First-principles data

1. bare Si(100), with buckled dimers (p(2×2)), N atom (bonded to 2 H and C, and to Si of the surface) of intact adsorbed tBuNH2, coverage 0.85 per nm²: HSE06 ΔSCF on r²SCAN+rVV10 geometries N 1s XPS peak position on a binding-energy scale zeroed at the adsorbate-free surface's vacuum level and calibrated with one measured line 406.03 eV